When an ordered monolayer of the phosphonic acid C4H11O3P (R-PO(OH)2 → RPO3H* + H*, R = butyl, H* on a surface anion) on clean rutile SnO₂ (110) surface (4.66 molecules per nm², 2 per cell) is calculated with rev-vdW-DF2 (remark: this kind of calculation missed its lab check; sensitive to the slab's thickness; such tilts were far too large; not every molecule is bonded to the surface; protons moved, so the layer isn't quite the equation's product), the mean tilt of the tails from the surface normal is 35.5 degrees. When an ordered monolayer of the thiol C12H26S (R-SH → RS* + ½ H2, R = dodecyl) on adsorbate-free β-phase Mo₂N(001) (3.69 molecules per nm², 2 per cell) is calculated with rev-vdW-DF2 (remark: this kind of calculation missed its lab check; r2SCAN+rVV10's magnetism here may be an artefact; such tilts were far too large), the mean tilt of the tails from the surface normal is 48.5 degrees. When an ordered monolayer of C6H6O (R-OH → RO* + H*, R = phenyl, H* on a surface anion) on clean rutile TiO₂ (110) surface (3.49 molecules per nm², 2 per cell) is calculated with rev-vdW-DF2 (remark: this kind of calculation missed its lab check; sensitive to the slab's thickness; such tilts were far too large), the mean tilt of the tails from the surface normal is 32 degrees. When an ordered monolayer of the sulfonic acid C8H18O3S (R-SO3H → RSO3* + H*, R = octyl, H* on a surface anion) on clean rutile GeO₂ (110) surface (3.74 molecules per nm², 2 per cell) is calculated with rev-vdW-DF2 (remark: this kind of calculation missed its lab check; sensitive to the slab's thickness; such tilts were far too large), the mean tilt of the tails from the surface normal is 43 degrees. When an ordered monolayer of the amine C6H7N (R-NH2 → RNH2*, R = phenyl) on bare W₂N(001) crystallizing in the tetragonal β-Mo₂N type (3.64 molecules per nm², 2 per cell) is calculated with rev-vdW-DF2 (remark: this kind of calculation missed its lab check; such tilts were far too large; a ring has leant over, and binds through its carbons), the mean tilt of the tails from the surface normal is 64 degrees. We ran rev-vdW-DF2 on an ordered monolayer of the carboxylic acid C7H6O2 (R-COOH → RCOO* + ½ H2, R = phenyl) on (0001) face of bare rhenium (5.08 molecules per nm², 2 per cell) (remark: this kind of calculation missed its lab check; such tilts were far too large) and found that its mean tilt of the tails from the surface normal is 5.5 degrees. When an ordered monolayer of the phosphonic acid C8H19O3P (R-PO(OH)2 → RPO3* + H2, R = octyl) on unfunctionalized RuAl(110) (3.19 molecules per nm², 2 per cell) is calculated with rev-vdW-DF2 (remark: this kind of calculation missed its lab check; r2SCAN+rVV10's magnetism here may be an artefact; such tilts were far too large; the molecules pull a cation off the surface, and may etch it), the mean tilt of the tails from the surface normal is 56.5 degrees. When an ordered monolayer of the phosphonic acid C12H27O3P (R-PO(OH)2 → RPO3H* + H*, R = dodecyl, H* on a surface anion) on clean h-La₂O₃(0001) surface (3.74 molecules per nm², 2 per cell) is calculated with rev-vdW-DF2 (remark: this kind of calculation missed its lab check; such tilts were far too large; protons moved, so the layer isn't quite the equation's product; includes a rearrangement of the surface), the mean tilt of the tails from the surface normal is 48.5 degrees. We ran rev-vdW-DF2 on an ordered monolayer of the alcohol C12H26O (R-OH → RO* + H*, R = dodecyl, H* on a surface anion) on bare wurtzite ZnO(10-10) (4.47 molecules per nm², 3 per cell) (remark: this kind of calculation missed its lab check; such tilts were far too large; protons moved, so the layer isn't quite the equation's product) and found that its mean tilt of the tails from the surface normal is 39.7 degrees. When an ordered monolayer of the thiol C6H6S (R-SH → RS* + ½ H2, R = phenyl) on (0001) face of bare titanium (4.49 molecules per nm², 2 per cell) is calculated with rev-vdW-DF2 (remark: this kind of calculation missed its lab check; r2SCAN+rVV10's magnetism here may be an artefact; such tilts were far too large; a ring has leant over, and binds through its carbons; without spin, though the layer may be magnetic), the mean tilt of the tails from the surface normal is 48.5 degrees. When an ordered monolayer of the phosphonic acid C12H11O3P (R-PO(OH)2 → RPO3H* + ½ H2, R = biphenyl-4-yl) on bare Ru(0001) (3.97 molecules per nm², 2 per cell) is calculated with rev-vdW-DF2 (remark: this kind of calculation missed its lab check; such tilts were far too large), the mean tilt of the tails from the surface normal is 17 degrees. When an ordered monolayer of the alkyne C8H6 (R-C≡CH → RCC* + ½ H2, R = phenyl) on (100) face of bare copper (3.94 molecules per nm², 2 per cell) is calculated with rev-vdW-DF2 (remark: this kind of calculation missed its lab check; such tilts were far too large), the mean tilt of the tails from the surface normal is 30.5 degrees.